First-principles data

Hf2N2ClBr (No. 160) by PBE+D3(BJ) -> elastic constant C13 15.66 GPa, elastic constant C33 46.17 GPa, elastic constant C44 9.91 GPa, Poisson's ratio (Hill average) 0.301